DFT results

Compound & Space group & Functional & Total magnetic moment per atom [μ_B/atom] \\
\hline
cobalt hydroxide (Co(OH)2) & C2/m & r2SCAN+U+rVV10 & 0.00 \\
CrRu4Ga3 & I4/mmm & DFT-r2SCAN & 0.17 \\
Pd4EuK & F-43m & DFT-r2SCAN & 1.12 \\
Cu6FeTiSe8 & P-42m & DFT-r2SCAN & 0.14 \\
K2PtCl6-type RuRb2Cl6 & - & r2SCAN+rVV10 & 0.22 \\
PaMnBa2S5 & Cmc2_1 & r2SCAN+rVV10 & 0.00 \\
SnCdEu & P6_3mc & DFT-r2SCAN & 2.34 \\
Gd3Y5O12 & P1 & DFT-r2SCAN & 0.35 \\